Simulation summary

an extra Sb atom in amorphous InGaZnO4 (charge +5, mean over cells) was studied in PBEsol on r2SCAN geometries (remark: not checked against measurements; a learned potential made the glass; a saddle is unconfirmed; a lower path may be missing), where its diffusion barrier for 10 Å of travel starting at the global-minimum site equals 5.01 eV.
Within r2SCAN+rVV10 on r2SCAN geometries, Cu interstitial in a-HfO2 (in charge state +1, mean value across supercells) (remark: not checked against measurements; a learned potential made the glass; a lower path may be missing) is found to have a diffusion barrier for 10 Å of travel starting at the global-minimum site of 2.34 eV.
a single Ga impurity atom in a borosilicate glass of composition four B to 15 Si (in charge state +1, mean value across supercells) was studied in HSE06 on r2SCAN geometries (remark: not checked against measurements; the glass is a bond-switching model; a lower path may be missing), where its diffusion barrier for 10 Å of travel starting at the global-minimum site equals 0.67 eV.
Mo interstitial in a-InGaZnO4 (in charge state +5, mean value across supercells) was studied in r2SCAN+rVV10 on r2SCAN geometries (remark: not checked against measurements; a learned potential made the glass; charge or spin leaves the guest in some cells; a saddle is unconfirmed; a lower path may be missing), where its diffusion barrier for 10 Å of travel starting at the global-minimum site equals 6.93 eV.
Within HSE06 on r2SCAN geometries, Ru interstitial in a-Si3N4 (in charge state 0, mean value across supercells) (remark: not checked against measurements; a learned potential made the glass; the guest binds to a flaw of the glass in some cells) is found to have a diffusion barrier for 10 Å of travel starting at the global-minimum site of 3.87 eV.
Within DD-PBE0 on r2SCAN geometries, an extra Li atom in hydrogenated amorphous silicon carbonitride (SiCN:H) with 21% H (charge +1, mean over cells) (remark: not checked against measurements; the glass is a bond-switching model; the guest binds to a flaw of the glass in some cells) is found to have a diffusion barrier for 10 Å of travel starting at the global-minimum site of 1.38 eV.
Within HSE06 on r2SCAN geometries, K interstitial in a-Si3N4 (in charge state +1, mean value across supercells) (remark: not checked against measurements; a learned potential made the glass; a saddle is unconfirmed; the guest binds to a flaw of the glass in some cells; a lower path may be missing) is found to have a diffusion barrier for 10 Å of travel starting at the global-minimum site of 5.41 eV.
Within HSE06 on r2SCAN geometries, Mo interstitial in a-In2O3 (in charge state +6, mean value across supercells) (remark: not checked against measurements; a learned potential made the glass; a saddle is unconfirmed; a lower path may be missing) is found to have a diffusion barrier for 10 Å of travel starting at the global-minimum site of 5.27 eV.
Within DD-PBE0 on r2SCAN geometries, an extra Ru atom in hydrogenated amorphous silicon carbide (SiC:H) with 42% H (in charge state 0, mean value across supercells) (remark: not checked against measurements; the glass is a bond-switching model; an electronic state is unsure) is found to have a diffusion barrier for 10 Å of travel starting at the global-minimum site of 3.71 eV.
Within r2SCAN+rVV10 on r2SCAN geometries, an extra Ga atom in fluorosilicate glass (SiOF) with 7% F (charge +1, mean over cells) (remark: not checked against measurements; the glass is a bond-switching model; a lower path may be missing) is found to have a diffusion barrier for 10 Å of travel starting at the global-minimum site of 0.79 eV.
Within r2SCAN+rVV10 on r2SCAN geometries, interstitial Ir in organosilicate glass (SiCOH) with a CH3/Si ratio of 2/3 (in charge state +1, mean value across supercells) (remark: not checked against measurements; the glass is a bond-switching model; a saddle is unconfirmed; a lower path may be missing) is found to have a diffusion barrier for 10 Å of travel starting at the global-minimum site of 3.23 eV.